Computed values

* Zr(MeCp)2 adsorbed on Si-terminated ZrSi2(021) (axes c < a < b): rev-vdW-DF2 adsorbate net charge from Bader charge analysis 0.65 e, work-function difference between the surface with and without the adsorbate, one adsorbate per 1.53 nm² -1.12 eV, highest harmonic vibrational frequency of the adsorbate 3143 cm^-1
* H2S adsorbed at the fluorinated (10-10) face of wurtzite ZnO, 11.9 F per square nanometre, undissociated, 0.75 molecules/nm²: r2SCAN+rVV10 (remark: the surface is metastable, as it has a lower form; a bond of the surface opens) Q_Bader(adsorbate), net 0.20 e, E_vac(after adsorption) − E_vac(before adsorption) -0.84 eV
* CH3C(C)N adsorbed on Co(0001): rev-vdW-DF2 adsorbate net charge from Bader charge analysis -1.08 e, work-function difference between the surface with and without the adsorbate, one adsorbate per 0.85 nm² -0.55 eV, highest harmonic vibrational frequency of the adsorbate 3032 cm^-1
* ScCl3 adsorbed on Al/Sc-terminated Al3Sc(111) precovered with 10.3 Sc per nm², 1.16 nm² cell: rev-vdW-DF2 (remark: it may split as it lands) adsorbate net charge from Bader charge analysis -1.10 e, work function change upon adsorption, ΔΦ 0.37 eV, highest harmonic vibrational frequency of the adsorbate 286 cm^-1
* Ti(cyclo[CCHCHCHCH])Cl3 adsorbed on Al-terminated γ-TiAl(110): rev-vdW-DF2 adsorbate net charge from Bader charge analysis -2.26 e, work-function difference between the surface with and without the adsorbate, one adsorbate per 1.37 nm² 0.32 eV, highest harmonic vibrational frequency of the adsorbate 3127 cm^-1
* SiH2(NHtBu)2 adsorbed on amorphous SiO2 with 4.1 OH per nm², undissociated, 0.69 molecules/nm²: r2SCAN+rVV10 (remark: one small patch, and a learned potential made the glass; the surface is metastable, as it has a lower form) Q_Bader(adsorbate), net 0.11 e, E_vac(after adsorption) − E_vac(before adsorption) -0.15 eV
* C2H6 on p(2×1)-O/Mo(110), 0.5 ML O in threefold hollows, undissociated, 0.89 molecules/nm²: r2SCAN+rVV10 Q_Bader(adsorbate), net -0.01 e, adsorption-induced work function change -0.27 eV
* CH3C(CH3)CH3/RuSi(110) (CsCl-type, Ru/Si-terminated): rev-vdW-DF2 adsorbate net charge from Bader charge analysis -0.58 e, work-function difference between the surface with and without the adsorbate, one adsorbate per 0.97 nm² -0.38 eV, highest harmonic vibrational frequency of the adsorbate 2980 cm^-1
* AlH3(N(CH3)3) adsorbed on Al-terminated RuAl(100) precovered with 2.5 acac per nm², 1.61 nm² cell, acac: acetylacetonate: rev-vdW-DF2 adsorbate net charge from Bader charge analysis -0.28 e, work function change upon adsorption, ΔΦ -0.24 eV, highest harmonic vibrational frequency of the adsorbate 3064 cm^-1
* GaCl3(ads) on clean W(110), undissociated, 0.88 molecules/nm²: r2SCAN+rVV10 (remark: at best metastable, as a reacted form is lower in r2SCAN+rVV10) Q_Bader(adsorbate), net -0.85 e, adsorption-induced work function change -0.07 eV
* CH4 over chlorinated rutile TiO2(110) bearing Cl at 2.6 nm⁻² in terminal and 2.6 nm⁻² in bridging sites, undissociated, 0.87 molecules/nm²: r2SCAN+rVV10 Q_Bader(adsorbate), net 0.02 e, E_vac(after adsorption) − E_vac(before adsorption) -0.14 eV
* CH2C(N)CO/Cu(111) adsorption system: rev-vdW-DF2 adsorbate net charge from Bader charge analysis -0.88 e, work-function difference between the surface with and without the adsorbate, one adsorbate per 0.9 nm² 0.08 eV, highest harmonic vibrational frequency of the adsorbate 3165 cm^-1
* Al(OEt)3 adsorbed on hydroxylated α-Al2O3(0001), with 15.3 bridging OH per nm², coverage 0.73 per nm², intact: r2SCAN+rVV10 Q_Bader(adsorbate), net 0.05 e, E_vac(after adsorption) − E_vac(before adsorption) 0.07 eV
* Ti(cyclo[CCHCHCHCH])(CH3)2Cp adsorbed on Al-terminated Al3Ti(110): rev-vdW-DF2 adsorbate net charge from Bader charge analysis -0.98 e, work-function difference between the surface with and without the adsorbate, one adsorbate per 1.87 nm² -0.28 eV, highest harmonic vibrational frequency of the adsorbate 3158 cm^-1
* CH3N/Ru(10-15) adsorption system: rev-vdW-DF2 adsorbate net charge from Bader charge analysis -0.57 e, work-function difference between the surface with and without the adsorbate, one adsorbate per 1.35 nm² -0.28 eV, highest harmonic vibrational frequency of the adsorbate 2984 cm^-1
* atomic Ti adsorbed on Si/Ti-terminated C54-TiSi2(131) (axes a < b < c): rev-vdW-DF2 adsorbate net charge from Bader charge analysis 0.92 e, work-function difference between the surface with and without the adsorbate, one adsorbate per 1.11 nm² -0.39 eV, highest harmonic vibrational frequency of the adsorbate 261 cm^-1
* CH adsorbed on Rh(111) precovered with 4.0 CHC per nm², 1.01 nm² cell: rev-vdW-DF2 (remark: the surface itself rearranges) adsorbate net charge from Bader charge analysis -0.27 e, work function change upon adsorption, ΔΦ -0.08 eV, highest harmonic vibrational frequency of the adsorbate 2954 cm^-1
* Si-terminated hexagonal MoSi2(10-11) with adsorbed SiCl: rev-vdW-DF2 adsorbate net charge from Bader charge analysis -0.12 e, work-function difference between the surface with and without the adsorbate, one adsorbate per 1.07 nm² 0.06 eV, highest harmonic vibrational frequency of the adsorbate 521 cm^-1
* CCC on Al/Ir-terminated IrAl(110): rev-vdW-DF2 adsorbate net charge from Bader charge analysis -0.88 e, work-function difference between the surface with and without the adsorbate, one adsorbate per 1.02 nm² -0.01 eV, highest harmonic vibrational frequency of the adsorbate 1507 cm^-1
* N* on Ir(111) with 7.8 pre-adsorbed CH* per nm², slab cell with a surface area of 1.03 nm²: rev-vdW-DF2 adsorbate net charge from Bader charge analysis -0.71 e, work function change upon adsorption, ΔΦ 0.08 eV, highest harmonic vibrational frequency of the adsorbate 595 cm^-1
* SiH3(NiPr2)/Si(111):CH3, with each top-layer Si bonded to a single CH3, undissociated, 0.87 molecules/nm²: r2SCAN+rVV10 Q_Bader(adsorbate), net -0.01 e, E_vac(after adsorption) − E_vac(before adsorption) 0.36 eV
* Si(OEt)4 adsorbed on β-Si3N4(0001) with 6.0 OH and 6.0 NH per nm², coverage 0.67 per nm², intact: r2SCAN+rVV10 (remark: the surface is metastable, as it has a lower form) Q_Bader(adsorbate), net 0.07 e, E_vac(after adsorption) − E_vac(before adsorption) -1.53 eV
* H2O2 adsorbed on Si0.5Ge0.5(100)-(2×1), with one Cl on each dimer atom, coverage 0.82 per nm², intact: r2SCAN+rVV10 (remark: one random arrangement of the alloy; at best metastable, as a reacted form is lower in r2SCAN+rVV10) Q_Bader(adsorbate), net -0.06 e, E_vac(after adsorption) − E_vac(before adsorption) -0.21 eV
* EtCOOH adsorbed on bare β-Mo2N(001), undissociated, 0.69 molecules/nm²: r2SCAN+rVV10 (remark: the surface is metastable, as it has a lower form) Q_Bader(adsorbate), net -1.01 e, adsorption-induced work function change -0.07 eV
* CCHNC on Co/Si-terminated CoSi(100): rev-vdW-DF2 adsorbate net charge from Bader charge analysis -1.42 e, work-function difference between the surface with and without the adsorbate, one adsorbate per 1.17 nm² 0.00 eV, highest harmonic vibrational frequency of the adsorbate 3068 cm^-1
* H2O adsorbed on hydroxylated monoclinic ZrO2(-111), with 2.3 terminal OH, 2.3 bridging OH and 2.3 H2O per nm², undissociated, 0.75 molecules/nm²: r2SCAN+rVV10 Q_Bader(adsorbate), net 0.01 e, E_vac(after adsorption) − E_vac(before adsorption) -0.15 eV
* HfCl4 on θ = 0.25 ML O (fcc hollows, 2×2) on Pt(111), undissociated, 0.94 molecules/nm²: r2SCAN+rVV10 (remark: a bond of the surface opens) Q_Bader(adsorbate), net 0.31 e, adsorption-induced work function change 0.25 eV
* P atom adsorbed on PtSi(011), Si-terminated, in the setting with b < a < c: rev-vdW-DF2 adsorbate net charge from Bader charge analysis -0.40 e, work-function difference between the surface with and without the adsorbate, one adsorbate per 1.58 nm² 0.01 eV, highest harmonic vibrational frequency of the adsorbate 347 cm^-1
* GaEt3 adsorbed on fluorinated bixbyite In2O3(111), with 10.1 F per nm², coverage 0.56 per nm², intact: r2SCAN+rVV10 (remark: the gap nearly closes, so it's sensitive to the cell and method; one of several forms of this termination; at best metastable, as a reacted form is lower in r2SCAN+rVV10) Q_Bader(adsorbate), net 0.87 e, E_vac(after adsorption) − E_vac(before adsorption) -1.61 eV, magnitude of the net Hirshfeld spin moment on the adsorbate 1.01 μB
* CHCHCH on Ni/Si-terminated NiSi(111): rev-vdW-DF2 adsorbate net charge from Bader charge analysis -1.87 e, work-function difference between the surface with and without the adsorbate, one adsorbate per 1.16 nm² -0.33 eV, highest harmonic vibrational frequency of the adsorbate 3056 cm^-1
* NO adsorbed on TiN(111) with a full monolayer of NH at the next N lattice sites, undissociated, 1.08 molecules/nm²: r2SCAN+rVV10 (remark: an idealized termination; a bond of the surface opens) Q_Bader(adsorbate), net -1.01 e, adsorption-induced work function change 1.65 eV, magnitude of the net Hirshfeld spin moment on the adsorbate 0.89 μB
* CH3C(C)CH adsorbed on Al/Co-terminated CoAl(110): rev-vdW-DF2 adsorbate net charge from Bader charge analysis -1.69 e, work-function difference between the surface with and without the adsorbate, one adsorbate per 0.91 nm² -0.50 eV, highest harmonic vibrational frequency of the adsorbate 3016 cm^-1